Calculated properties

With hybrid DFT (HSE06), we obtain for a neutral missing Ir atom (VIr) (14-fold site) in Ir$_{3}$RhIn$_{4}$ intermetallic (space group I4/mmm, #139) (supercell of 32 atoms) a DOS within ~0.4 eV of E$_{F}$ of 0.360 states/eV per atom.
Calculations on a W atom occupying a Ti lattice site (WTi) (site 2 of 2) in titanium indium selenide Ti$_{3}$In$_{2}$Se$_{6}$ (space group C2/m, #12) (1 in every 9 substituted) with DFT (r2SCAN) yield a DOS within ~0.4 eV of E$_{F}$ of 0.446 states/eV per atom.
With DFT (PBEsol), we obtain for the barium iron silicide BaFeSi$_{3}$ (space group I4mm, #107) a DOS within ~0.4 eV of E$_{F}$ of 0.795 states/eV per atom.
Calculations on a neutral O vacancy (next to 2 Co) in Ba2LaCo2TaO8 (space group P4/mmm) (28-atom cell) with hybrid DFT (HSE06) yield a DOS within ~0.4 eV of E$_{F}$ of 0.042 states/eV per atom, a near-E$_{F}$ spin polarization of -52.97 %, a total magnetization of the cell of 10.07 μB and a maximum local spin moment of 2.573 μB.
Calculations on La$_{5}$Ni$_{5}$Cu$_{2}$ intermetallic (space group C2/m, #12) with WC yield a DOS within ~0.4 eV of E$_{F}$ of 0.709 states/eV per atom.
Calculations on a Cu atom occupying an Au lattice site (CuAu) in CoAuSn$_{2}$ intermetallic (space group P$\bar{3}$m1, #164) (25% Cu-doped) with HSEsol yield a DOS within ~0.4 eV of E$_{F}$ of 0.399 states/eV per atom.
With DFT (PBEsol), we obtain for a neutral missing Pt atom (VPt) in PtCu$_{6}$ intermetallic (space group R$\bar{3}$, #148) (supercell of 28 atoms) a DOS within ~0.4 eV of E$_{F}$ of 0.342 states/eV per atom.
With SCAN+rVV10, we obtain for a C atom occupying a N lattice site (CN) in Al$_{2}$NP (space group P$\bar{4}$m2, #115) (1 in every 8 substituted) a DOS within ~0.4 eV of E$_{F}$ of 0.185 states/eV per atom.
With DFT (PBEsol), we obtain for a P atom occupying a B lattice site (PB) in manganese aluminium boride MAB phase (1 in every 10 substituted) a DOS within ~0.4 eV of E$_{F}$ of 0.633 states/eV per atom, a near-E$_{F}$ spin polarization of 20.66 %, a total magnetization of the cell of 5.262 μB and a maximum local spin moment of 0.645 μB.
Calculations on Se substituting for Te in MgPtTe (space group F-43m) (1 in 8) with DFT (r2SCAN) yield a DOS within ~0.4 eV of E$_{F}$ of 0.158 states/eV per atom.
Calculations on the indium tin bismuth antimonide In$_{4}$Sn$_{4}$BiSb$_{3}$ (space group P3m1, #156) with SOGGA11 yield a DOS within ~0.4 eV of E$_{F}$ of 0.427 states/eV per atom.
With DFT (r2SCAN), we obtain for a Cd atom occupying a Cu lattice site (CdCu) (site 2 of 3) in Ni$_{4}$Cu$_{3}$Al$_{7}$ intermetallic (space group Amm2, #38) (8.33% Cd-doped) a DOS within ~0.4 eV of E$_{F}$ of 0.270 states/eV per atom.
Calculations on tantalum disulphide (TaS$_{2}$) (space group P4$_{2}$/mnm, #136) with MS1 yield a DOS within ~0.4 eV of E$_{F}$ of 0.470 states/eV per atom.
Calculations on the titanium tantalum silicide TiTa$_{2}$Si$_{2}$ (space group P4/mbm, #127) with DFT (PBEsol) yield a DOS within ~0.4 eV of E$_{F}$ of 0.360 states/eV per atom.
With r2SCAN+SOC, we obtain for the lead titanium niobium oxide Pb$_{2}$TiNbO$_{6}$ (space group P4/mmm, #123) a DOS within ~0.4 eV of E$_{F}$ of 0.314 states/eV per atom.
With optB88-vdW, we obtain for a neutral Ba vacancy in Ba2AgAuAs2 (space group P-6m2) (24-atom cell) a DOS within ~0.4 eV of E$_{F}$ of 0.380 states/eV per atom.